compound, symmetry, system, theory, smallest ħω of the three localized O modes in a rigid host lattice [meV], energy quantum of the second-highest of the three localised oxygen vibrations with the host held fixed [meV], highest O vibrational frequency ħω in the rigid-lattice approximation [meV]
ZrSi2, "Cmcm, orthorhombic", "oxygen trapped by the silicon vacancy, energetically most favorable Si site, O adjacent to 1 Si and 2 Zr", DFT (r2SCAN), 43, 45, 64